{"compound": "gas-phase ion-pair formation e⁻ + ZrCl3(acac) → ZrCl3⁺ + acac⁻ + e⁻", "system": "acac: acetylacetonato", "method": "ωB97M-V//ωB97X-D3(BJ)", "remark": "not checked against measurements", "thermochemical threshold at 0 K [eV]": 10.31}
{"compound": "reaction CoCp2(g) → Co(s) + 15/2 C(s) + 5/2 CH4(g)", "method": "optB88-vdW//rev-vdW-DF2", "remark": "this method missed its lab check, putting depositions too far uphill", "ΔE_rxn (electronic) [eV]": -5.14, "Gibbs free energy change at 200 °C for gaseous reactants and products each at 1 bar [eV]": -5.79, "Gibbs free energy change at 300 °C for gaseous reactants and products each at 1 bar [eV]": -5.92, "Gibbs free energy change at 400 °C for gaseous reactants and products each at 1 bar [eV]": -6.04}
{"compound": "the gas-phase dissociation ClF2 → ClF + F", "method": "CCSD(T)//ωB97X-D3(BJ)", "remark": "not checked against measurements", "BDE at 0 K [eV]": 0.60}
{"compound": "wurtzite cadmium(II) selenide", "space_group": "P6₃mc", "system": "Ga_Cd defect", "method": "r²SCAN+rVV10 with HSE06 band edges", "remark": "this method missed its lab check", "highest thermodynamically stable charge state [e]": 1, "lowest thermodynamically stable charge state [e]": 0.00}